Calculated properties

| compound | space group | system | functional | remark | result |
|---|---|---|---|---|---|
| Ir(acac)(CO)2_ad → Ir(CH3C(O)CC(CH3)O)(CO)2_ad + H_ad on iridium (211) bearing 7.7 preadsorbed NH per nm² | - | 1.82 nm² cell, acac: acetylacetonate | optB88-vdW//rev-vdW-DF2 | the same calculation in rev-vdW-DF2 missed its lab check on clean surfaces' barriers; it may split as it lands; the barrier may be far too high, as the path may not begin at the reactant's lowest pose | reaction barrier measured from the adsorbed reactant 0.76 eV |
| RuF5···SiCl2 reactant complex on the gas-phase insertion pathway to Ru(SiCl2F)F4 | - | quartet | ωB97M-V//ωB97X-D3(BJ) | not checked against measurements | enthalpy minus the summed enthalpies of the isolated reactants, all at 298 K -155.0 kJ mol⁻¹ |
| [WCl5(H2O)](aq) + e⁻ ⇌ [WCl5(H2O)]⁻(aq) | - | - | LC-ωPBE-D3(BJ)/SMD//B3LYP-D4 with no outer waters and a literature proton hydration energy | the same calculation in ωB97M-V/SMD missed its lab check; the method's mean absolute error on like measurements is 0.44 V; a species may have a lower form | standard reduction potential on the SHE scale 1.12 V |
| Ti–O bond cleavage in TiF3-OTi(OH)3 (a cluster model of TiO2) by F⁻ in aqueous solution | - | 3 further explicit waters, etchant at 1 mol/L, a path on which the metal first binds the new group | ωB97M-V/SMD//B3LYP-D4 | this method missed its lab check; includes the metal's uptake of water; the metal may hold too few waters; forms with a further bridge, which can be much lower, were left out | Gibbs free energy of the product complex relative to the separated reactants at 25 °C -48.8 kJ mol⁻¹ |
| amorphous In-Ga-Zn oxide (In:Ga:Zn = 1:1:2) | - | O atom (bonded to 2 Ga and 1 Zn; 3.40 Å from the defect) at an O vacancy holding one H (charge +1; as H on metal; the missing O was bonded to 1 Ga and 2 Zn; nearest metals Ga at 1.9 Å, Zn at 1.9 Å, Zn at 2.5 Å, Ga at 3.3 Å and Zn at 3.4 Å) | LAK on r2SCAN geometries | such values missed their lab check; a learned potential made the glass | ¹⁷O QCC (C_Q) 4.59 MHz |
| SiH[N(CH3)2]3 adsorbed on clean Cu(100) | - | coverage 0.99 per nm², intact | r2SCAN+rVV10 | - | sum of the net atomic Bader charges over the adsorbate 0.01 e; Δφ upon adsorption -1.83 eV |
| amorphous mixed oxide of indium, gallium and zinc in the atomic proportions 1:3:2 | - | O atom (neighbours Ga at 1.83 Å (which has 4 O), Zn at 2.03 Å (5 O), In at 2.14 Å (5 O)), defect-free, quenched sample 6, 1 eV broadening, energy scale calibrated to ZnO's measured peak | r2SCAN with half a core hole | such values missed their lab check; a learned potential made the glass | O K-edge onset energy (σ = 0.25 Mb) 531.46 eV; E_centroid (O K-edge XAS, 528–548 eV) 538.59 eV; oxygen K-edge absorption peak energy (1st of 4 peaks) 533.6 eV; energy of the 2nd of 4 maxima in the oxygen K-edge X-ray absorption spectrum 535.1 eV; hν at O K-edge XAS peak 3 of 4 536.8 eV; O K-edge NEXAFS peak position (4th of 4) 541.1 eV |
| amorphous mixed oxide of indium, gallium and zinc in the atomic proportions 10:1:1 | - | O atom (bonded to 3 In at 2.07 to 2.12 Å) (the higher in coupling of 2 such), defect-free, quenched sample 6 | r2SCAN with semicore states | such values missed their lab check; a learned potential made the glass | ¹⁷O QCC (C_Q) 2.44 MHz |
| hydroxylated α-Al2O3(0001) surface with 15.3 bridging OH groups per nm² | - | Al atom (in C4H13AlN; bonded to 2 H and N, and to 2 O of the surface) of the adsorbed product of the step O-H* + AlH3(NEtMe2) → O-AlH2(NEtMe2)* + H2, coverage 0.73 per nm² | PBEsol ΔSCF on r2SCAN+rVV10 geometries | its lab check passed, but had no case like this; its calibration, in a metal, may not carry over; the product may have lower forms | E_B(Al 2p3/2) (adsorbate-free surface E_vac = 0, calibrated to one experimental line) 77.20 eV |
| RuAl | Pm-3m | I trapped at a vacancy of Al, I next to 8 Ru and 6 Al, including the vacancy's formation, I taken from HI with release of H2, removed Al referred to the pure element | PBEsol on rescaled r2SCAN geometries | not checked against measurements | E_sol (no ZPE) 2.83 eV; solution energy with zero-point vibrational energy (ZPVE) evaluated at the r2SCAN level 2.86 eV |
| freestanding ZrO2 membrane with (100) faces and 6 cation layers, derived from the cubic Fm-3m polymorph | - | with 2 H2O taken up on each face per 26 Å² cell | one-shot HSE06 on r2SCAN+rVV10 orbitals and geometries | not checked against measurements; the film left that phase as it relaxed, and what it became depends on the search; sensitive to the arrangement of H; the k-mesh can miss a band edge | higher of the two faces' vacuum levels minus the valence band edge energy 6.69 eV; ionization energy (IE) on the side with the lower vacuum energy 6.65 eV; electron affinity referenced to the higher of the slab's two vacuum levels 0.95 eV; EA (lower-vacuum-level face) 0.91 eV; calculated energy gap (counting any surface states) 5.75 eV |
| outward migration of B at the tetragonal MoSi2(110) surface with mixed Mo/Si termination | - | 1.9 B atoms/nm², from its most stable site up to 2.15 Å deep to that on the surface | RPBE + harmonic transition-state theory on rescaled rev-vdW-DF2 geometries and vibrations | not checked against measurements; metastable, as a structure with a displaced host atom lies lower; the highest saddle may be that of a move along the surface; the saddle leads to a state with a displaced host atom | base-10 logarithm of the rate constant in s⁻¹ at 200 °C 11.6; base-10 logarithm of the rate constant in s⁻¹ at 300 °C 11.9; base-10 logarithm of the rate constant in s⁻¹ at 400 °C 12.1 |
| W | Im-3m | random substitution of tungsten by iridium, 3.0 per 100 lattice sites, atoms at rest, averaged over directions | PBEsol + Kubo-Greenwood | - | residual resistivity ρ_0 16.3 micro-ohm cm; concentration-normalised residual resistivity of the defects 5.4 μΩ cm per % of sites |
| hexagonal GeO2 | - | Pt_{Ge} | DD-RSH-CAM | the carriers may be the host's own; a charge may not be stable; a further charge may be stable | most positive thermodynamically stable charge state 4 e |
| zinc-blende ZnS(110), with one H2S for each top Zn, a third of them split into SH and H | - | band of the scissor of SH2 bonded to Zn (the higher in wavenumber of 2 such; one mode per cell) at the reacting site after the step S-H* + SiMe3(NMe2) → S-SiMe3* + HNMe2, 1.2 nm² cell | rev-vdW-DF2 | not checked against measurements; the product may have lower forms | per-cell infrared absorption intensity for light polarized normal to the surface 0.4 km/mol |
| hydroxylated wurtzite ZnO(10-10) (OH_t 3.0 nm⁻², OH_br 3.0 nm⁻², H2O 3.0 nm⁻²) | - | surface O atom (bonded to H and Zn, and to Hf of the adsorbate; donating an H bond to O; 0.1 Å below the adsorbate-free surface's top heavy atom) beside the adsorbed product of the step O-H* + Hf(NEtMe)4 → O-Hf(NEtMe)3* + HNEtMe, coverage 0.75 per nm² | r2SCAN on r2SCAN+rVV10 geometries | the product may have lower forms | Bader effective charge of oxygen in the ground state -1.34 e; Q_Bader of O (final state, incl. core-hole charge) -1.05 e |
| AlH2_ads + CuCl_ads → AlH2Cl_ads + Cu_ads on mixed Al/Cu-terminated η2-CuAl(001) (b < c < a) | - | - | rev-vdW-DF2 | the saddle is only one stage's, and another may be higher; DFT didn't follow the whole path | breaking Cu-Cl bond distance at the TS 2.29 Å; d_TS(Al-Cl), forming bond 2.48 Å; absolute value of the transition-state imaginary frequency, frozen slab 51 cm^-1; q_ads(TS), net Bader charge -1.04 e; zero-point energy correction to the forward activation energy 0.00 eV |
| rock-salt MgO with 1 Cd for Mg in 16 formula units | - | stress-free, space group Im-3m, pseudocubic axes a ≤ b ≤ c, single domain at 0 K and fixed strain | r2SCAN+rVV10 with PBEsol's Born charges and ε∞ | not checked against measurements; r2SCAN+rVV10 misses the rise in permittivity seen in real (Be,Mg)O films | ε_r along c between E = −1 and +1 MV/cm 10.5; induced polarisation along the c axis at 1 MV/cm 0.84 μC/cm2; c-axis energy storage density (ESD) at 1 MV/cm 0.42 J/cm³ |
| hexagonal La2O3 | P-3m1 | O_{i}–Zr_{La} complex, charge -1, atom: O with 1 Zr at 1.94 Å, 1 O at 2.42 Å and 3 La at 2.53 Å, part of the defect | HSE06 ΔSCF on r2SCAN geometries | such values missed their lab check | O 1s core-level binding energy shift relative to the average over O sites in the perfect crystal -0.43 eV |
| TiSi2 | Fddd | suspended (010)-oriented film, 3.09 nm in thickness,, with a the shortest axis and c the longest, 45 atomic layers, both faces Si-terminated and cut 0.72 Å above the next Ti layer, 300 K, current along [10-1] | r2SCAN | not checked against measurements | ballistic Landauer conductance per width 18.7 G₀/nm; ballistic conductance per unit cross-sectional area 0.470 ×10¹⁵ S/m²; ballistic conductance per unit area normalised by its bulk value 0.806; fraction of bulk conductivity at the same constant scattering time 0.614 |
| elementary step cyclo[C(CH3)N(CH3)SiHN(CH3)]* → cyclo[C(CH3)N(CH3)SiN(CH3)]* + H* on the Ni(111) surface | - | - | harmonic transition-state theory on rev-vdW-DF2 | this method missed its lab check on barriers; the barrier may be far too high, as the top wasn't joined to the reactant; no saddle, as the path falls straight to the products | log10(k_1/s⁻¹), forward step, T = 200 °C 9.1; log10(k_1/s⁻¹), forward step, T = 300 °C 9.6; log10(k_1/s⁻¹), forward step, T = 400 °C 9.9; lg(k_rev/s⁻¹) at 300 °C, site-normalised, unit coverages 5.8 |
| Al-terminated D0₂₃-ZrAl3(110) with adsorbed Al(CH3CH(CH2)CH3)2I | - | - | detailed balance with unit sticking on r2SCAN+rVV10//rev-vdW-DF2 | the same calculation in rev-vdW-DF2 missed its lab check on binding energies; some starts fell apart, so it may be short-lived | log10 of the desorption rate constant in s⁻¹ at 200 °C 0.8; log10 of the desorption rate constant in s⁻¹ at 300 °C 3.9; log10 of the desorption rate constant in s⁻¹ at 400 °C 6.1 |
| amorphous In-Ga-Zn oxide (In:Ga:Zn = 4:1:1) | - | O atom (neighbours Ga at 1.88 Å (which has 4 O), Zn at 1.93 Å (4 O), Zn at 2.00 Å (4 O), In at 2.39 Å (6 O)), defect-free, quenched sample 7 | r2SCAN ΔSCF | not checked against measurements; a learned potential made the glass | O 1s core-level binding energy shift relative to the O average in the defect-free film 0.13 eV |
| the reaction Hf(CH3O)(MeCp)2(CH3)* → Hf(CH3O)(MeCp)(CH3)* + (MeCp)* on Hf/N-terminated HfN(100) | - | - | optB88-vdW//rev-vdW-DF2 | the same calculation in rev-vdW-DF2 missed its lab check; only an estimate, as no saddle converged | reaction barrier measured from the adsorbed reactant 0.30 eV; transition-state energy relative to the gas-phase reactant -2.22 eV |
| CH3CH2CH3* → CH3CHCH3* + H*, Al/Cu-terminated θ-CuAl2(101) | - | - | rev-vdW-DF2 | not checked against measurements | reaction energy at infinite separation of the adsorbed species 0.21 eV |
| α-cristobalite SiO2(101) at a hydroxyl coverage of 4.9 nm⁻² (one OH per silanol Si) | - | reaction O-SnI3* + H2O → O-SnI2(OH)* + HI (co-reactant's ligand exchange; following O-H* + SnI4 → O-SnI3* + HI; the grafted Sn is bonded to one O of the surface), 1.63 nm² cell | RPBE//r2SCAN+rVV10 | r2SCAN+rVV10 missed its lab check on barriers; the saddle may be that of another motion | energy barrier relative to the adsorbed reactants 1.05 eV; energy of the transition state with respect to the infinitely separated reactants 0.86 eV; barrier of the reverse reaction (largest minimum-to-saddle energy rise) 0.20 eV; overall ΔE‡ including the desorption step (greatest rise from any state to any that follows it) 1.05 eV |
| V_Ga near the interface of SiO2 with the (1-100) face of GaN | - | 6.3 Å into the GaN from interface 1, at a site bonded to 4 N | TASK | one site in one model; the defect moves or rebonds away from this site; the same calculation in HSE06 missed its lab check | U_eff (q = +3) 1.69 eV |
| Nb | Im-3m | free-standing 0.7 nm thick (110) film, 3 atomic layers, with 6.4 H atoms/nm² adsorbed in an ordered layer on the top face | r2SCAN | - | adsorbate height h_H measured from the film's topmost atom 1.06 Å; minimum distance between adsorbed H and its nearest Nb neighbor 2.06 Å |
| 4H-SiC | - | N_{C}–N_{C} complex, in its lowest form at each charge | HSE06 | the pair may not be bound; its two charges lie on unlike sites or axes; not checked against measurements | (+1/0) charge transition level above the VBM at -1.5% hydrostatic volume change 2.840 eV; ε(+1/0) − E_VBM at -2% biaxial (001) strain 2.929 eV; CTL (+1/0) from the valence band edge at -1% strain, [100] uniaxial loading, most favourable orientation 2.713 eV |
| Ti | P63/mmc | suspended (10-10)-oriented film, 1.78 nm in thickness,, 14 atomic layers, both faces Ti-terminated and cut 0.85 Å above the next layer | RPBE on rescaled r2SCAN geometries | functionals differ widely on its moments | largest atomic moment, m_max 0.40 Bohr magnetons; minimum atomic magnetic moment m_min (negative when opposite to the largest moment) -0.07 Bohr magnetons; net magnetic moment per 14-atom cell (sum of atomic moments) 1.22 Bohr magnetons |
| MgF2(110) | - | reaction Mg* + F* + Hdmae(g) → Mg(dmae)* + HF(g) (dmae = 2-dimethylaminoethoxide) at a top Mg atom (originally bonded to 5 F), 1.58 nm² cell | r2SCAN+rVV10 | not checked against measurements | reaction energy for uptake of the ligand -0.54 eV |
| ZrHfO4 | Pc | W_{Hf}–La_{Zr} complex, polar orthorhombic phase, Hf and Zr in alternate (001) planes, charge -3, spin 1, about C1 symmetry, nucleus: O with 2 Zr at 2.00 to 2.10 Å and 1 W at 2.07 Å, 2.07 Å from the atom with the most spin | HSE06 | - | ¹⁷O A-tensor eigenvalue of smallest magnitude 1.76 MHz; ¹⁷O A-tensor eigenvalue of intermediate magnitude -4.43 MHz; ¹⁷O A-tensor eigenvalue of largest magnitude -8.50 MHz; core spin-polarisation contribution to A_iso(¹⁷O) 2.25 MHz |